Task: estimate the ωB97X-D3(BJ) result for gaseous La(NH2)(NEtMe)2⁻ (doublet, anion of: amidobis(ethylmethylamido)lanthanum).
Answer: La Hirshfeld charge 0.19 e, net charge on the amido ligand from Hirshfeld population analysis -0.38 e, least positive Hirshfeld charge on one ethylmethylamido ligand -0.41 e, most positive Hirshfeld charge on one ethylmethylamido ligand -0.40 e, Hirshfeld spin on La 0.89 and Hirshfeld spin density on the amido ligand 0.01